Compound & Symmetry & Functional & Result \\
\hline
C16H10CdN4O2 & P-1 & HSE06+D3 & cell volume per atom 10 A^3/atom \\
magnesium scandium hafnium oxide MgSc$_{2}$HfO$_{6}$ & P$\bar{6}$m2 & SevenNet-l3i5 (machine-learned potential) & enthalpy of formation -3.2 eV per atom \\
hafnium manganese oxide HfMnO$_{4}$ & P2$_{1}$/c & DFT-PBEsol & total magnetic moment per atom 0.0 μB/atom \\
vanadium iron rhodium silicide V$_{4}$Fe$_{7}$RhSi$_{4}$ & P$\bar{4}$3m & DFT-PBEsol & volumetric mass density 7.596 g cm⁻³; mean distance to the closest neighbouring atom 2.397 Å; lattice parameter a 5.615 Å; ⟨d$_{NN}$⟩ (V site, 14-fold coordination) 2.593 Å \\